DFT results

1. amorphous SiO2 film surface with an areal OH density of 4.1/nm², reaction C4H10O3P* + H2O → BuPO3H2 + OH* at a full inhibitor layer of butylphosphonic acid (bound by BuPO3H2 + OH* → PC4H10O3* + H2O; 3.4 per nm²), 1.45 nm² cell, gas at 10 Pa: transition-state theory on HSE06-D3(BJ)//r²SCAN+rVV10 (remark: r2SCAN+rVV10 missed its lab check on layers' densities and losses; one patch of a glass that a learned potential made; the slab has a lower form) Arrhenius activation energy for desorption of the gaseous product at 250 °C 1.10 eV, log10 k_des (k_des in s⁻¹) for the gaseous product at 250 °C 9.1
2. AlN(0001) with three NH2 and one NH3 per four surface Al atoms, reaction N-H* + MoO2Br2 → N-MoO2Br* + HBr, 1.00 nm² cell, gas at 10 Pa: transition-state theory on HSE06-D3(BJ)//r²SCAN+rVV10 (remark: not checked against measurements; the adsorbed by-product has given its proton to another atom; the polar slab has an unscreened field) Arrhenius activation energy for desorption of the gaseous product at 250 °C 0.58 eV, log10 k_des (k_des in s⁻¹) for the gaseous product at 250 °C 10.2
3. amorphous Ta2O5 with 4.7 OH per nm², reaction Ru(tmm)(CO)3 → Ru(tmm)(CO)2* + CO (Ru(tmm)(CO)3 = tricarbonyl(trimethylenemethane)ruthenium), 1.27 nm² cell, gas at 10 Pa: transition-state theory on ωB97M-V//r²SCAN+rVV10 (remark: not checked against measurements; one patch of a glass that a learned potential made; the slab has a lower form) Arrhenius activation energy for desorption of the gaseous product at 250 °C 0.18 eV, log10 k_des (k_des in s⁻¹) for the gaseous product at 250 °C 12.6
4. amorphous Si3N4 with 4.3 NH2 and 4.3 NH per nm², reaction N-H* + RuCp2 → N-Ru(C5H5)* + CpH (RuCp2 = bis(cyclopentadienyl)ruthenium), 1.16 nm² cell, gas at 10 Pa: transition-state theory on optB88-vdW//r²SCAN+rVV10 (remark: not checked against measurements; its edge-sharing tetrahedra may be unusually reactive; one patch of a glass that a learned potential made; the slab has a lower form) Arrhenius activation energy for desorption of the gaseous product at 250 °C 0.79 eV, log10 k_des (k_des in s⁻¹) for the gaseous product at 250 °C 10.8
5. amorphous HfO2 with 6.7 OH per nm², reaction O-H* + Hf(MeCp)2Me(OMe) → O-Hf(MeCp)2Me* + MeOH (Hf(MeCp)2Me(OMe) = methoxo(methyl)bis(methylcyclopentadienyl)hafnium) at a full inhibitor layer of aniline (bound by aniline + OH* → C6H6N* + H2O; 4.2 per nm²), less one molecule per cell,, 1.19 nm² cell, gas at 10 Pa: transition-state theory on ωB97M-V//r²SCAN+rVV10 (remark: not checked against measurements; a surface atom is drawn up, over an unknown barrier; one patch of a glass that a learned potential made; with estimated vibrations) Arrhenius activation energy for desorption of the gaseous product at 250 °C 0.35 eV, log10 k_des (k_des in s⁻¹) for the gaseous product at 250 °C 12.4
6. amorphous TiO2 with 4.1 OH per nm², reaction Ru(tmm)(CO)3 → Ru(tmm)(CO)2* + CO (Ru(tmm)(CO)3 = tricarbonyl(trimethylenemethane)ruthenium) at a full inhibitor layer of 3-hexyne (bound by hexyne + H* → C6H11*; 2.7 per nm²), 1.46 nm² cell, gas at 10 Pa: transition-state theory on optB88-vdW//r²SCAN+rVV10 (remark: not checked against measurements; one patch of a glass that a learned potential made; with estimated vibrations) Arrhenius activation energy for desorption of the gaseous product at 250 °C 0.32 eV, log10 k_des (k_des in s⁻¹) for the gaseous product at 250 °C 11.3
7. amorphous Al2O3 film surface with an areal OH density of 7.2/nm², reaction triazole* → triazole at a full inhibitor layer of 1,2,4-triazole (bound by triazole + OH* → C2H2N3* + H2O; 2.7 per nm²), 1.11 nm² cell: transition-state theory on r²SCAN+rVV10 (remark: this method missed its lab check on layers' densities and losses; one patch of a glass that a learned potential made; the slab has a lower form) Arrhenius activation energy for desorption of the gaseous product at 250 °C 1.20 eV, log10(A_des / s⁻¹) for the gaseous product at 250 °C 17.8, log10 k_des (k_des in s⁻¹) for the gaseous product at 250 °C 6.3